With r²SCAN, we obtain for interstitial O at the C core of the Lomer edge dislocation in SiC in F-43m (Burgers vector 1/2⟨110⟩, line along ⟨110⟩, glide plane (001), core structure: 5/7 ring, one defect per 12.3 Å of line) (remark: the crystal between the cell's cores is strongly sheared) a nearest-neighbor distance of O at the dislocation core, charge state 0 of 1.63 Å, a Löwdin charge on O at the dislocation core in charge state 0 of -0.82 e, a core-centre distance of the minimum-energy site, charge 0 of 0.7 Å and a ΔV/V (Voronoi) of its most favorable site in the clean core (q = 0) of 5.5 %.